According to DFT (r2SCAN), Eu$_5$Nb$_4$O$_{20}$As [C2/c] has a density of 6.66 g/cm³, an energy above competing phases of 0 meV/atom and a cohesive energy of 6.20 eV/atom.

According to DFT (r2SCAN), WTlLiO$_4$ [F-43m] has a volume of 21 Å³ per atom.

At the HSE06+D3 level, Pt$_2$IBr$_3$ [Cc] shows a computed least direct gap of 2.16 eV, a density of 8.04 g/cm³ and an energy above competing phases of -7 meV/atom.

According to r2SCAN+U, FeNiF$_6$ [P2$_1$/c] has a density of 4.12 g/cm³ and an energy above competing phases of 21 meV/atom.

According to DFT (r2SCAN), Pb$_2$Cs$_2$Si$_2$O$_7$ [P-3m1] has an energy of formation of -2.3 eV per atom.

According to DFT (r2SCAN), half-Heusler SnRhTa has an energy of formation of -0.5 eV per atom.

According to DFT (r2SCAN), Ag$_2$MgTh [Fm-3m] has a net moment of 0.0 μB per atom.

According to DFT (r2SCAN), SnLaLiP$_2$ [R3m] has an energy of formation of -0.9 eV per atom.

At the r2SCAN+rVV10 level, dipotassium sulfate (K$_2$SO$_4$) [P-3m1] shows a density of 2.66 g/cm³, an energy above competing phases of 32 meV/atom and a cohesive energy of 4.40 eV/atom. As measured, K2SO4 (Pnma) has a density of 2660 kg/m³ (323 to 373 K).

According to hybrid DFT (HSE06), WB$_2$C$_2$ [P6$_3$/mmc] has an energy of formation of 0.3 eV per atom.

According to r2SCAN+rVV10, TaHfTe$_4$ [C2/m] has a volume of 29 Å³ per atom.

According to DFT-PBE, SnAgF$_6$ [P-1] has an energy of formation of -1.9 eV per atom.

According to DFT (r2SCAN), Ni$_5$SrP$_3$ [Cmcm] has a computed band gap of 0.0 eV.

At the hybrid DFT (HSE06) level, dirubidium peroxide (Rb$_2$O$_2$) [P6$_2$] shows a computed band gap of 2.0 eV.

According to DFT-PBEsol, Ni$_6$Mg$_2$B [Fm-3m] has a net moment of 0.0 μB per atom.

According to DFT (r2SCAN), potassium tetrafluoroindate (KInF$_4$) [Cmcm] has a shear modulus of 20 GPa and a Young's modulus of 53 GPa.